First-principles data

At the MACE-MPA-0 (machine-learned potential) level, a neutral V vacancy in ZrVMn4 [F-43m] (24-atom cell, from the pure elements) shows a formation energy of 2.63 eV.

According to DFT-PBEsol, a (100)-oriented surface of Ta2NbW5 [I4/mmm] (11.3 Å thin film) (remark: doubtful) has an electronic density of states near the Fermi level (within about 0.2 eV) of 0.649 states/eV per atom.